First-principles data

La$_{2}$O$_{2}$(N$_{2}$)(NO$_{3}$)$_{2}$ [C2/m] | r2SCAN+U | net magnetic moment μ 0.00 μ_B/atom
KGe$_{3}$N$_{3}$ [C2/m] | r²SCAN | net magnetic moment μ 0.00 μ_B/atom
manganese iron vanadium fluoride (Mn$_{3}$FeV$_{2}$F$_{12}$) [P2], transition: Curie | r2SCAN+U fit to orders, Monte Carlo | T$_{C}$ from J$_{ij}$ fitted to energies of spin configurations 35 K
nickel vanadium oxide (NiV$_{2}$O$_{6}$) [P2$_{1}$/c] | r²SCAN | largest local moment 1.55 μB | net magnetization 0.00 T | E(lowest non-FM order) − E(FM) -8 meV per magnetic atom
thallium titanium oxide (Tl$_{4}$TiO$_{4}$) [P2$_{1}$/m] | r²SCAN | average volume per atom 22.4 Å³ per atom
Co(IO3)4 [P21] | r2SCAN+U | density ρ 5.09 g/cm³ | decomposition energy (negative if stable) 102 meV/atom
titanium gallium carbide (Ti$_{3}$GaC) [Cmcm] | r²SCAN | average volume per atom 14.1 Å³ per atom
LaTiSbS6 [Pnma] | r2SCAN+rVV10 | average volume per atom 24.2 Å³ per atom
MnCoNi$_{2}$Al$_{2}$ intermetallic [P4/mmm] | r²SCAN | average volume per atom 11.9 Å³ per atom
tetragonal Li2FeMoO4 [I-4m2] | r2SCAN+U | average volume per atom 9.4 Å³ per atom
Sc3Zr3Si2P4S24Cl [P1] | r2SCAN+rVV10 | formation energy from the elements -1.12 eV atom⁻¹
Ba$_{2}$Sb$_{2}$Te$_{3}$ [R$\bar{3}$m] | rev-vdW-DF2 | formation energy from the elements -0.94 eV atom⁻¹
GdCrO$_{4}$ zircon | r2SCAN+U | bulk modulus B 133 GPa
Ca2CrOsO6 [P21/c] | r²SCAN | formation energy from the elements -2.44 eV atom⁻¹
lanthanum indium selenide (LaInSe$_{3}$) [P4mm] | r2SCAN+rVV10 | average volume per atom 25.8 Å³ per atom
SrScSiBO$_{6}$ [P2$_{1}$/c] | HSE | computed direct band gap 6.56 eV
VPdAu intermetallic [C2/m] | r²SCAN | largest local moment 1.89 μB | net magnetization 0.00 T | abs((N_↑ − N_↓)/(N_↑ + N_↓)) at E$_{F}$ 0.00 % | E(lowest non-FM order) − E(FM) -185.4 meV per magnetic atom
LiCoBr$_{2}$F [C2/m] | r2SCAN+U | density ρ 4.19 g/cm³ | decomposition energy (negative if stable) 56 meV/atom
manganese palladium arsenide (Mn$_{2}$Pd$_{4}$As) [P$\bar{4}$m2], (001) surface | r²SCAN | work function 5.04 eV
ordered BeTe$_{0.5}$Se$_{0.5}$ [I$\bar{4}$2d] | r2SCAN+rVV10 | density ρ 4.75 g/cm³ | decomposition energy (negative if stable) 27 meV/atom | crystal binding energy relative to isolated atoms 3.92 eV atom⁻¹
GeSe$_{2}$ [P$\bar{3}$m1] | r2SCAN+rVV10 | net magnetic moment μ 0.00 μ_B/atom
Fe2GaO4 [P4122], element: Fe | PBEsol+U+V (U and V by linear response) | largest magnetic moment on any atom calculated with PBEsol+U+V 3.70 μB
pyrite-type CoTe$_{2}$ | r²SCAN | net magnetic moment μ 0.32 μ_B/atom
YGaMoO6 [P-31c] | r²SCAN | formation energy from the elements -2.57 eV atom⁻¹